Calculated properties

r²SCAN+U gives the (10-11) 4H-SrMnO3 surface in P63/mmc (top layer O (out of SrO3), then Sr, from the bulk band edges) an E_vac − E_CBM of 3.07 eV.
HSE06 gives the (100) NaAgF4 surface in I4/mcm (top layer 2 F, then NaAg, from the bulk band edges) an E_vac − E_CBM of 6.83 eV.
HSE06 gives the (100) LaCrSe3 surface in Pnma (top layer Se, then La, from the bulk band edges) an E_vac − E_CBM of 4.70 eV.
r²SCAN+U gives the (001) NaLaNiWO6 surface in P21/m (top layer half a plane of Na2O2, then WO2, from the bulk band edges) an E_vac − E_CBM of 1.89 eV.
HSE06 gives the (102) AgCuIn2S4 surface in I-42m (top layer S, then AgCuIn2S2, from the bulk band edges) an E_vac − E_CBM of 4.92 eV.
r²SCAN predicts that the (010) surface of Ag3MgF6 in P21/c (ending in half a plane of F over half a plane of F, Ag, F, AgMg, F, Ag, 2 F, 2 F and Ag, from the bulk band edges) has an E_vac − E_CBM of 6.74 eV.
r²SCAN gives the (110) ordered Ba0.75Sr0.25F2 surface in I4/mmm (top layer Ba2F4, then BaSrF4, from the bulk band edges) an E_vac − E_CBM of -0.32 eV.
HSE06 gives the (110) half-Heusler ScNiBi surface in F-43m (top layer ScNiBi, then ScNiBi, from the bulk band edges) an E_vac − E_CBM of 3.51 eV.